Computed values

| Compound | Case | Theory | Remark | Estimated residual outward kinetic energy of AlH$_{3}$ after escape, for a recoil energy of 1.689 eV [eV] | Estimated residual outward kinetic energy of AlH$_{3}$ after escape, for a recoil energy of 1.743 eV [eV] | Estimated residual outward kinetic energy of AlH$_{3}$ after escape, for a recoil energy of 1.858 eV [eV] | Estimated residual outward kinetic energy of AlH$_{3}$ after escape, for a recoil energy of 2.044 eV [eV] | Estimated residual outward kinetic energy of AlH$_{3}$ after escape, for a recoil energy of 3.406 eV [eV] | Estimated residual outward kinetic energy of AlH$_{3}$ after escape, for a recoil energy of 5.677 eV [eV] |
|---|---|---|---|---|---|---|---|---|---|
| initially bare Al(111), then modified (added H: 4.8 per nm²) | recoil ejection of AlH from the surface, kick along the outward normal to the group AlH as a whole, which has 3 Al-Al and 2 Al-H bonds to the surface and whose Al lies 1.49 Å below the highest atom, 0.83 nm² cell at 0 K | r²SCAN molecular dynamics | not checked against measurements | 0.01 | 0.08 | 0.16 | 0.25 | 1.71 | 3.79 |